Simulation summary

1. Sr3Mn2TiO9 (P-3m1): r²SCAN+U incompressibility 189 GPa